Cr2O (chromium oxide) [P-3m1, no. 164], cell parameters taken from V2O / HISS / lowest zone-center optical phonon frequency (negative if imaginary): -298.9 cm^-1
VRuCo2 intermetallic [P4/mmm, no. 123] / r²SCAN / lowest zone-center optical phonon frequency (negative if imaginary): 179.3 cm^-1
Cd2Hg3STe4 [Cm], -1.6% uniaxial strain along [010] / PET-MAD-S 1.6+D3(BJ) (machine-learned potential) / lowest zone-center optical phonon frequency (negative if imaginary): 19.83 cm^-1
MgB2SeS3 [Cm, no. 8], +1.5% (100) biaxial strain / r²SCAN / lowest zone-center optical phonon frequency (negative if imaginary): 91.49 cm^-1
AuNi2Zn intermetallic [I-4m2, no. 119], cell parameters taken from AuCu2Zn / r²SCAN / lowest zone-center optical phonon frequency (negative if imaginary): -269.0 cm^-1
CeSnO4 [P4/mmm], -3% biaxial strain in the (001) plane / r²SCAN / lowest zone-center optical phonon frequency (negative if imaginary): -277.9 cm^-1
LiAlSi (lithium aluminum silicide) [F-43m, no. 216] / GGA-PBEsol / lowest zone-center optical phonon frequency (negative if imaginary): 348.1 cm^-1
inverse perovskite InSc3N, -3% axial strain in the [111] direction / DFT-LDA / lowest zone-center optical phonon frequency (negative if imaginary): 153.6 cm^-1